## tetragonal LaAg2Si2 in No. 139, gallium dopant on a silicon site (GaSi), on 1 of 10 sublattice sites
r2SCAN meta-GGA results
lattice constant a: 4.314 Å
lattice constant c: 10.68 Å
mean distance from the doped site to its 5 nearest neighbours: 2.596 Å
change in volume per atom: 0.500 %

## tetragonal In2GaPSb2 (100) surface in No. 119, 6.6 Å thick layer
HSE06 hybrid DFT results
electron affinity: 4.35 eV

## TiMo3 in Immm
r2SCAN meta-GGA results
volume: 15.6 Å³/atom

## W2SSe3 in P3m1, neutral W vacancy (site 1 of 4), 48-atom cell
HSE06 hybrid DFT results
remark: doubtful: a hybrid seldom loses a moment, so this one has probably kept a false state from its start
calculated gap between filled and empty levels: 0.000 eV
net spin moment of the cell: 0.000 μB
largest spin moment on one atom: 0.186 μB

## rhombohedral K2TlGaF6 in No. 148, bromine dopant on a fluorine site (BrF), on 1 of 18 sublattice sites
SevenNet-l3i5 (machine-learned potential) results
substitution energy: 2.48 eV

## cubic La6Al2O in No. 225
HSE06 hybrid DFT results
density of states within about 0.4 eV of the Fermi level: 0.723 states/eV per atom

## K2ZnTe2 in C2/c, neutral Te vacancy, 30-atom cell, from the pure elements
HSE06 hybrid DFT results
remark: doubtful: it includes the strain energy of another functional's geometry
formation energy: 2.99 eV

## Al4P2AsSb in Amm2, neutral P vacancy, 48-atom cell
HLE17 results
remark: doubtful
net spin moment of the cell: 1.027 μB

## trigonal IrNi3Se8 in No. 164, two-dimensional structure, 3 monolayers
r2SCAN+D3(BJ) results
work function: 5.35 eV

## monoclinic Fe2CoPdNi2 (100) surface in No. 12, 15.1 Å thick layer
DFT (PBEsol) results
density of states within about 0.2 eV of the Fermi level: 0.989 states/eV per atom
spin polarisation near the Fermi level: -65.40 %
largest spin moment on one atom: 2.977 μB

## orthorhombic BaCoSi2 (100) surface in No. 59, 9.7 Å thick layer
SevenNet-0 (machine-learned potential) results
surface energy: 0.68 J/m2

## tetragonal PdCu8 in No. 139
MACE-MPA-0 (machine-learned potential) results
formation energy: -0.05 eV/atom